Ra5CmO6 (C2/m) | r2SCAN | total moment μ_tot 0.00 μB per formula unit
RaNiCm2O5 (Immm) | r2SCAN+U | total moment μ_tot 0.00 μB per formula unit